DFT results

transition-state theory on r2SCAN+rVV10 gives a single Mo adatom on Cu(110) under 3% of biaxial tension (remark: not checked against measurements; the adatom is metastable, as it's lower once it enters or rearranges the surface; the prefactor is assumed, and may be tenfold off) a rate per path of exchange with a surface atom (25 °C) of 1.1e+08 s⁻¹, a rate per path of exchange with a surface atom (100 °C) of 7.3e+08 s⁻¹, a rate per path of exchange with a surface atom (250 °C) of 6.5e+09 s⁻¹ and a rate per path of exchange with a surface atom (400 °C) of 2.2e+10 s⁻¹.
transition-state theory on RPBE with PBEsol's prefactor gives a single Ru adatom on Ta(110) with Ni in a quarter of its top layer (remark: not checked against measurements; the added element's arrangement is assumed; the prefactor is assumed, and may be tenfold off) a rate per path of exchange with a surface atom (25 °C) of 1.3e+08 s⁻¹, a rate per path of exchange with a surface atom (100 °C) of 9.9e+08 s⁻¹, a rate per path of exchange with a surface atom (250 °C) of 9.9e+09 s⁻¹ and a rate per path of exchange with a surface atom (400 °C) of 3.6e+10 s⁻¹.
transition-state theory on r2SCAN+rVV10 with RPBE's prefactor predicts that a single copper adatom on Co(0001) whose surface layer is a quarter Sb (remark: not checked against measurements; the added element's arrangement is assumed; the prefactor is assumed, and may be tenfold off) has a rate per path of exchange with a surface atom (25 °C) of 0.00029 s⁻¹, a rate per path of exchange with a surface atom (100 °C) of 0.43 s⁻¹, a rate per path of exchange with a surface atom (250 °C) of 1800 s⁻¹ and a rate per path of exchange with a surface atom (400 °C) of 180000 s⁻¹.
transition-state theory on r2SCAN+rVV10 with PBEsol's prefactor predicts that an isolated Mo adatom on Mo(110) with 0.25 ML of Cr substituted into the surface layer (remark: not checked against measurements; the added element's arrangement is assumed; the prefactor is assumed, and may be tenfold off) has a rate per path of exchange with a surface atom (25 °C) of 3.3e-23 s⁻¹, a rate per path of exchange with a surface atom (100 °C) of 3.3e-16 s⁻¹, a rate per path of exchange with a surface atom (250 °C) of 3e-08 s⁻¹ and a rate per path of exchange with a surface atom (400 °C) of 0.00080 s⁻¹.
transition-state theory on RPBE with r2SCAN+rVV10's prefactor gives a single molybdenum adatom on W(110) whose surface layer is a quarter Cu (remark: not checked against measurements; the added element's arrangement is assumed; the prefactor is assumed, and may be tenfold off) a rate per path of exchange with a surface atom (25 °C) of 6e-05 s⁻¹, a rate per path of exchange with a surface atom (100 °C) of 0.13 s⁻¹, a rate per path of exchange with a surface atom (250 °C) of 800 s⁻¹ and a rate per path of exchange with a surface atom (400 °C) of 100000 s⁻¹.
transition-state theory on PBEsol gives a single adatom of Co on the Ru(0001) substrate capped with one pseudomorphic Ni layer (remark: not checked against measurements; it's partly embedded in the top layer; the added element's arrangement is assumed; the prefactor is assumed, and may be tenfold off) a rate per path of exchange with a surface atom (25 °C) of 370000 s⁻¹, a rate per path of exchange with a surface atom (100 °C) of 1e+07 s⁻¹, a rate per path of exchange with a surface atom (250 °C) of 4.2e+08 s⁻¹ and a rate per path of exchange with a surface atom (400 °C) of 3.4e+09 s⁻¹.
transition-state theory on PBEsol with r2SCAN+rVV10's prefactor predicts that a single Mo adatom on Al(111) (remark: the same calculation in r2SCAN+rVV10 missed its lab check on barriers; functionals disagree on its spin; the prefactor is assumed, and may be tenfold off; only a scale, as the barrier is under 3 kT) has a rate per path of exchange with a surface atom (250 °C) of 3.1e+11 s⁻¹ and a rate per path of exchange with a surface atom (400 °C) of 5.3e+11 s⁻¹.